First-principles data

| crystal | symmetry | case | method | calculated band gap [eV] |
|---|---|---|---|---|
| AlB7N8 | Cm | at 4 GPa | LDA | 1.39 |